We ran isotropic Eliashberg theory in r2SCAN on ZrNb2C2 (R-3m) (spin-orbit: if heavy) and found that its r2SCAN superconducting transition temperature from isotropic Eliashberg theory including any spin-orbit correction is 0.0 K.
We ran isotropic Eliashberg theory in r2SCAN on Ba₂In₃Mg (Cm, No. 8) and found that its r2SCAN superconducting transition temperature from isotropic Eliashberg theory including any spin-orbit correction is 0.1 K.
When AlGe₂YZn (P3m1, No. 156) is calculated with isotropic Eliashberg theory in r2SCAN, the r2SCAN superconducting transition temperature from isotropic Eliashberg theory including any spin-orbit correction is 0.0 K.
We ran isotropic Eliashberg theory in r2SCAN on N₂TmZr (R-3m, No. 166) and found that its r2SCAN superconducting transition temperature from isotropic Eliashberg theory including any spin-orbit correction is 2.5 K.
We ran isotropic Eliashberg theory in r2SCAN on rock-salt scandium monosulphide and found that its r2SCAN superconducting transition temperature from isotropic Eliashberg theory including any spin-orbit correction is 8.5 K.
We ran isotropic Eliashberg theory in r2SCAN on CaPd₅ (P6/mmm, No. 191) and found that its r2SCAN superconducting transition temperature from isotropic Eliashberg theory including any spin-orbit correction is 0.3 K.
When Ba₃Rh (P-31m, No. 162) is calculated with isotropic Eliashberg theory in r2SCAN, the r2SCAN superconducting transition temperature from isotropic Eliashberg theory including any spin-orbit correction is 0.0 K.
We ran isotropic Eliashberg theory in r2SCAN on Sc3Zr5N8 (R-3m) and found that its r2SCAN superconducting transition temperature from isotropic Eliashberg theory including any spin-orbit correction is 6.3 K.
We ran Eliashberg theory (on r2SCAN's linear response, with PBEsol's spin-orbit correction) on Th2PbC (P63/mmc) (spin-orbit: if heavy) and found that its r2SCAN superconducting transition temperature from isotropic Eliashberg theory including any spin-orbit correction is 3.8 K, its anisotropic Eliashberg Tc (r2SCAN, with any spin-orbit correction) is 4.7 K, its electron-phonon mass enhancement parameter λ is 1.05, its ωln is 5.58 meV, its Sommerfeld coefficient γ (r2SCAN, SOC-corrected where applicable) is 10.49 mJ/(mol K²) and its London magnetic penetration depth of the defect-free crystal (r2SCAN plus any SOC correction) is 77 nm.
When La7Pd3 (P63mc) is calculated with isotropic Eliashberg theory in r2SCAN, the r2SCAN superconducting transition temperature from isotropic Eliashberg theory including any spin-orbit correction is 3.0 K.
When AgMg₂Rh (P4/mmm, No. 123) is calculated with isotropic Eliashberg theory in r2SCAN, the r2SCAN superconducting transition temperature from isotropic Eliashberg theory including any spin-orbit correction is 0.0 K.
When Pd5Ge2 (C2/c) is calculated with isotropic Eliashberg theory in r2SCAN, the r2SCAN superconducting transition temperature from isotropic Eliashberg theory including any spin-orbit correction is 0.3 K.